Simulation summary

Compound	Space group	Method	Interband ε2 (3 eV)	Interband ε2 (5 eV)
Hf2TiAl	Pmma	r2SCAN	15	10
β-LiSn	I41/amd	r2SCAN	13	4.7